AlSb (Cmc21), Pb substituting for Al, under +0.5% of biaxial strain in the (11-20) plane, 1 in 16 by PBEsol → a-axis lattice constant 4.383 Å, lattice parameter b 7.570 Å, length of lattice vector c 7.196 Å, mean distance between the dopant and its 4 nearest neighbours 2.942 Å, lattice volume change on a per-atom basis 1.125 %
boron subphosphide (No. 166), substitutional Pb impurity at the P site, sublattice concentration 1/4 by r2SCAN → a-axis lattice constant 6.101 Å, length of lattice vector c 12.02 Å, mean distance between the dopant and its 3 nearest neighbours 2.143 Å, lattice volume change on a per-atom basis 5.905 %